{"compound": "orthorhombic KCO2H(100) surface", "space_group": "Cmcm, #63", "system": "8.8-Å-thick slab", "method": "SCAN", "remark": "doubtful: it includes the strain energy of another functional's geometry", "surface energy γ [J m⁻²]": 0.34}